According to r2SCAN, rhombohedral intermetallic BaPdAlIn (space group R3m, #160) (remark: without LO-TO splitting) has a top optical phonon of 263 cm⁻¹.
At the SevenNet-0 (machine-learned potential) level, tetragonal intermetallic V3Mo5 (space group P4/mmm, #123) ((001) in-plane biaxial strain of -1.5%) (remark: without LO-TO splitting) shows a top optical phonon of 220 cm⁻¹.